DFT results

Mo2AuC (space group R3m) was studied in HSE12s, where its calculated E$_{gap}$ equals 0.00 eV. Within hybrid DFT (HSE06), In2Ti2O7 (space group C2/m) (-3% biaxial strain in the (001) plane) is found to have a calculated E$_{gap}$ of 4.85 eV. BaFe2C2 (space group I4/mmm) was studied in MN12-SX, where its calculated E$_{gap}$ equals 0.00 eV. hexagonal lanthanum indium copper silicide La$_2$InCuSi$_2$ (space group P-6m2) was studied in HSEsol+SOC, where its calculated E$_{gap}$ equals 0.00 eV. monoclinic Zr$_3$Ta$_6$BC$_2$ (space group C2/m) was studied in AM05, where its calculated E$_{gap}$ equals 0.00 eV. orthorhombic potassium niobium oxide K$_3$NbO$_4$ (space group Imm2) (in the unit cell of Tl$_3$NbO$_4$) was studied in r²SCAN0, where its calculated E$_{gap}$ equals 5.32 eV. half-Heusler TiPtGe was studied in revPBE0, where its calculated E$_{gap}$ equals 2.32 eV. cubic HfRuIrAl intermetallic (space group F-43m) (under uniaxial strain of +1% in the [111] direction) was studied in vdW-DF2, where its calculated E$_{gap}$ equals 0.00 eV. Within HISS, Heusler ZrAu2In (space group Fm-3m) is found to have a calculated E$_{gap}$ of 0.00 eV. alpha-Li$_3$Sb was studied in B1WC, where its calculated E$_{gap}$ equals 1.12 eV. Measurements on it find a band gap of 1.0 eV (hexagonal, n-type). Within mBJ, trigonal ZrSi$_2$O$_6$ (space group P-31m) is found to have a calculated E$_{gap}$ of 4.87 eV. tetragonal NaHgSbSe$_4$ (space group I-4) (in the unit cell of NaHgSbS$_4$) was studied in hybrid DFT (HSE06), where its calculated E$_{gap}$ equals 1.98 eV. orthorhombic CdAsP (space group I2$_1$2$_1$2$_1$) was studied in hybrid DFT (HSE06), where its calculated E$_{gap}$ equals 1.17 eV. Within hybrid DFT (HSE06), monoclinic Bi$_4$Te$_4$SeS (space group P2/m) (in the unit cell of Sn$_4$Te$_4$SeS) is found to have a calculated E$_{gap}$ of 0.46 eV. Ta₂WMoAs₄ (space group #38) (lattice parameters set to Ta₂WMoP₄ values) was studied in DFT (PBEsol), where its calculated E$_{gap}$ equals 0.00 eV. Within hybrid DFT (HSE06), triclinic calcium lead gallium oxide CaPb$_3$Ga$_4$O$_{10}$ (space group P1) is found to have a calculated E$_{gap}$ of 2.67 eV. Within DFT (PBEsol), TiV5W2 (space group I4/mmm) is found to have a calculated E$_{gap}$ of 0.00 eV. monoclinic sodium lanthanum thallium telluride NaLa$_2$TlTe$_4$ (space group P2/m) was studied in evGW@r²SCAN, where its calculated E$_{gap}$ equals 1.98 eV. Within DFT (PBEsol), monoclinic Mg$_2$CdZnSeS$_3$ (space group Cm) is found to have a calculated E$_{gap}$ of 2.05 eV. hexagonal Ti$_2$Zn intermetallic (space group P6$_3$/mmc) (in the unit cell of Ti$_2$Al) was studied in hybrid DFT (HSE06), where its calculated E$_{gap}$ equals 0.00 eV. orthorhombic SiSn (space group Pmma) (under biaxial strain of +1.2% in the (001) plane) was studied in hybrid DFT (HSE06), where its calculated E$_{gap}$ equals 0.25 eV. W6PtAl (space group Pm-3) was studied in HSE12s, where its calculated E$_{gap}$ equals 0.00 eV. Within HSEsol, tetragonal LaScPt$_2$Zn intermetallic (space group I-4m2) (under biaxial strain of -3% in the (001) plane) is found to have a calculated E$_{gap}$ of 0.00 eV. tetragonal silver mercury gallium sulfide AgHg$_2$GaS$_4$ (space group I-42m) (under biaxial strain of +1% in the (001) plane) was studied in hybrid DFT (HSE06), where its calculated E$_{gap}$ equals 1.17 eV.